DFT results

Nb-site Re (Re_Nb) in Nb3Al2C (P4_132) (on 1 of 12 sublattice sites) was studied in OFR2 (remark: doubtful: it includes the strain energy of another functional's geometry), where its substitution energy equals 1.05 eV. Within MS-B86bl, Se-site S (S_Se) (site 6 of 7) in ordered Hf0.6Zr0.4Se1.4Te0.6 (P3m1) (on 1 of 21 sublattice sites) (remark: doubtful: it includes the strain energy of another functional's geometry) is found to have a substitution energy of -0.32 eV. La-site Ba (Ba_La) in LaGa2Al2 (I4/mmm) (on 1 of 9 sublattice sites) was studied in DFT-PBEsol, where its substitution energy equals 0.72 eV. Within SevenNet-l3i5 (machine-learned potential), Sn-site Bi (Bi_Sn) (site 4 of 5) in ordered Sn0.4375Ge0.125Si0.4375 (P2) (on 1 of 14 sublattice sites) is found to have a substitution energy of 0.65 eV.